Formula; System; Theory; Remark; Result
low-density non-crystalline InGaZnO4 (mass density 4.75 g/cm³); "Ga atom (neighbours O at 1.81, 1.84 and 1.87 Å; H at 1.63 Å; nearest metal Zn at 3.03 Å; 1.63 Å from the defect) at an O vacancy holding one H (charge +1; as H on metal; the missing O was bonded to 2 In and 1 Ga; nearest metals Ga at 1.8 Å, In at 2.3 Å, In at 2.7 Å, Zn at 3.2 Å and In at 3.5 Å)"; HSE06 ΔSCF on r2SCAN geometries; "not checked against measurements; a learned potential made the glass; without the cell's charged background, about 0.2 eV higher per unit of positive charge"; core-level Ga 2p binding-energy shift (relative to its element's mean in the defect-free film) 0.46 eV
beta-gallium oxide; C(O)-C(O) associate, charge +2, on the O site with 3 Ga at 1.84 to 1.94 Å, atom: Ga with 3 O at 1.80 to 1.85 Å and 1 C at 2.01 Å, 2.0 Å from the defect; HSE06 ΔSCF on r2SCAN geometries; such values missed their lab check, which had only other elements; "core-level Ga 2p binding-energy shift (relative to the same site in the perfect crystal) 1.05 eV; core-level Ga 2p binding-energy shift (relative to the mean over Ga's sites in the perfect crystal) 1.09 eV"